Calculated properties

[PBE0-D3(BJ)//ωB97X-D3(BJ)] gas-phase dissociation NbCl4(OSiMe3) → NbCl3(OSiMe3) + Cl (remark: not checked against measurements): bond dissociation energy D_0 = 3.20 eV
[r2SCAN+rVV10] isolated Zr atom adsorbed on bare α-SiO2(0001) terminated by Si–O–Si siloxane bridges: shortest adatom–O bond length at the global-minimum site = 2.67 Å, Δz from the clean surface's topmost atom, at the most stable binding site = 1.91 Å, Bader charge at the most stable site = 0.21 e, adatom local spin magnetic moment, magnitude, by Hirshfeld analysis at the energetically most favorable site = 3.49 μB
[RPBE//r2SCAN+rVV10] bare GaN(10-10), reaction InMe3 → InMe2* + Me* (dissociative adsorption), 0.99 nm² supercell (remark: not checked against measurements): E_ads before reaction (negative = bound) = -0.22 eV, E(product) − E(separated reactants) = -1.16 eV, reaction energy referenced to the separated reactants, for the most favourable site found = -1.19 eV
[HSE06 ΔSCF on r2SCAN+rVV10 geometries] hydroxylated monoclinic HfO2(-111) surface (2.3 terminal OH/nm², 2.3 bridging OH/nm²), C atom (in C4H12N2Zr; bonded to 3 H and N; one of 4 alike) of the adsorbed product of the step O-H* + O-Zr(NMe2)3* → (O)2Zr(NMe2)2* + HNMe2 (earlier: Zr(NMe2)4 binds at O-H and loses NMe2 as HNMe2), coverage = 0.76/nm2 (remark: its lab check passed, but had no case like this; the product may have lower forms): C 1s BE (vs. E_vac of the adsorbate-free surface, one-point calibration to experiment) = 290.52 eV
[r2SCAN meta-GGA] zinc on the hafnium site near the interface of a-HfO2 on a-In3GaZn2O8, 2.5 Å into amorphous HfO2 from interface 2, site bonded to 7 O, EF at the VBM of amorphous In3GaZn2O8, vs hcp Zn and hcp Hf (remark: one site in one model; includes a wider rearrangement of the stack; not checked against measurements): ΔHf (q = 0) = 9.60 eV
[r2SCAN+rVV10] polar Pca2₁ phase of ZrO2 with 6.25 cat.% Sc and 3.12 cat.% W, fully relaxed, single Zr29Sc2WO64 SQS: mean Bader charge on Sc atoms = 2.13 e, mean Bader charge on Zr atoms = 2.69 e, mean Bader charge on W atoms = 3.14 e, mean Bader charge on O atoms = -1.33 e
[LAK on r2SCAN geometries] amorphous InGaZnO4 cooled from the melt at 270 K/ps, O atom (neighbours Zn at 1.97 Å (which has 4 O), In at 2.18 Å (6 O), In at 2.21 Å (5 O), In at 2.27 Å (4 O); 2.56 Å from the defect) at an O vacancy with one H 3.7 Å away (charge 0; as H on metal; the missing O was bonded to 2 In and 1 Ga; the metals nearest to the vacant site are In at 2.0 Å, Zn at 2.2 Å, Zn at 2.6 Å, Zn at 2.7 Å and Ga at 2.9 Å) (remark: not checked against measurements; a learned potential made the glass; it may ionize in a larger cell): contact hyperfine parameter for O-17 = -142 MHz, smallest-magnitude principal value of the ¹⁷O hyperfine tensor = -128 MHz, ¹⁷O HFC tensor principal value of intermediate magnitude = -129 MHz, oxygen-17 principal hyperfine parameter A of largest magnitude = -169 MHz
[PBEsol (partly with r2SCAN force constants) + T-matrix and Boltzmann transport] c-indium(III) oxide, Bi on the In site, C2 site of the In sublattice, net charge +2, 1x10^20 defects per cm^3, RTA solution at 300 K, ignoring scattering by free electrons and holes (remark: the same calculation in r2SCAN missed its lab check on dopants that give free carriers; the defect's scattering is probably a little low): frequency at which the cumulative κL reaches 50% of its total = 1.4 THz, mean free path below which phonons carry 50% of the heat = 120 nm
[optB88-vdW//rev-vdW-DF2] CH3CH(CH3)OH* → CH3C(CH3)OH* + H* on Ru(0001) precovered with 2.9 CH2CHCH2/nm², surface cell area 1.02 nm² (remark: the same calculation in rev-vdW-DF2 missed its lab check on clean surfaces' barriers): Ea from the adsorbed reactant = 1.06 eV
[HSE06 on r2SCAN geometries] amorphous Ga-Zn oxide (Ga:Zn = 2:1), H atom (neighbours Ga at 1.72 Å (which has 4 O), Ga at 1.73 Å (3 O); nearest O at 2.73 and 2.81 Å) at an O vacancy holding one H (charge -1; as H on metal; the missing O was bonded to 2 Ga and 1 Zn; nearest metals Ga at 1.8 Å, Ga at 1.9 Å, Ga at 3.1 Å, Ga at 3.1 Å and Zn at 3.3 Å) (remark: such values missed their lab check, which had only other elements; a learned potential made the glass; metals trap two of the electrons): ²H quadrupolar coupling constant (C_Q) = 0.076 MHz, ηQ = 0.19
[PBEsol on rescaled r2SCAN geometries] TiSi2 (titanium disilicide) in Cmcm, orthorhombic, interstitial He atom, at 1 bar He, assuming no compound formation (remark: not checked against measurements): log10 of the helium solubility (atoms per host atom) at 100 °C = -59.7, log10 of the helium solubility (atoms per host atom) at 400 °C = -36.3, log10 of the helium solubility (atoms per host atom) at 800 °C = -25.4
[r2SCAN+rVV10] germanium (100) surface in the 2×1 reconstruction with one hydrogen atom at each end of every dimer, etch step (*Ge)2(*GeH)Ge(CH3) + HF(g) → (*Ge)2GeF(CH3) + *GeH2 (HF breaking the Ge-Ge dimer bond), 1.28 nm² surface cell: ΔE_ZPE, adsorbed reactant to TS = -0.06 eV, change in zero-point energy from the separated reactants to the transition state = -0.01 eV, ZPE correction to the reactant adsorption energy = 0.04 eV, change in zero-point energy from the separated reactants to the product = 0.01 eV
[HSE06 hybrid DFT] O vacancy near the interface of orthorhombic HfO2(100) on amorphous Al2O3, 1.9 Å into the amorphous Al2O3 from interface 2, at a site bonded to 3 Al, Fermi level at the VBM of orthorhombic HfO2, against O2 molecules (remark: one site in one model; not converged with the cell's size; not checked against measurements): ΔHf (q = +1) = 3.32 eV, ΔHf (q = 0) = 6.32 eV
[PBEsol on rescaled r2SCAN geometries] WSi2 (tungsten disilicide) in I4/mmm, tetragonal, freestanding 1.14-nm-thick (110)-oriented thin film, thickness: 5 atomic layers, top-side adsorbate: ordered O at 5.6 atoms/nm², temperature: 300 K, transport direction: [1-1-1] (remark: not checked against measurements): Sharvin conductance per unit width = 5.91 G₀/nm, ballistic conductance per unit cross-sectional area = 0.403 ×10¹⁵ S/m², ballistic conductance per unit area normalised by its bulk value = 2.40, conductivity normalised by its bulk value at the same constant τ = 0.997, ballistic conductance ratio G/G_clean (same crystallographic direction) = 0.897
[HSE06 hybrid DFT] HfZrO4 (HZO) in Pc, monoclinic, defect pair of Al on the Zr site and Ta on the Hf site, ordered alloy, lowest-energy configuration for each charge state (remark: the supercell may bias an open shell's anisotropy; not checked against measurements): dΔE_f/dε for (001) in-plane biaxial strain (positive in tension), q = -1, εF = 0 at the VBM = 129 meV/%, dE_f/dε (uniaxial stress ∥ [100], tensile ε > 0, q = -1, EF = E_VBM) = 46 meV/%
[rev-vdW-DF2//r2SCAN+rVV10] silicon (100) surface in the 2×1 reconstruction with one hydrogen atom at each end of every dimer, etch step (*Si)2SiI2 + HI(g) → (*Si)SiI3 + *SiH (HI breaking the Si-Si back bond; once the site has reacted with 1 HI), 1.18 nm² surface cell (remark: r2SCAN+rVV10 missed its lab check on barriers): activation barrier relative to the adsorbed reactants = 1.15 eV, transition state energy ETS referenced to the free reactants = 0.91 eV, ΔE‡_rev = 1.49 eV, overall activation energy (maximum energy increase from any state to any subsequent state) = 1.15 eV